First-principles data

Task: estimate the r2SCAN+rVV10 result for a (116)-oriented HfTe surface in I4_1md, no. 109.
Answer: surface energy 1.3 J/m2

Q: What does r²SCAN give for the (100) surface of Y6Hf12Ga4N9 in P-1?
A: The surface energy is 2.0 J/m2.